Computed values

PW91 predicts that L12 VRh3 has a formation enthalpy of -0.4 eV atom⁻¹.
In the lab, ZnS (zincblende, F-43m) shows a band gap of 3.7 eV (300 K). DFT-r2SCAN predicts that ZnS [P42/mnm] has a theoretical VBM–CBM gap of 2.9 eV.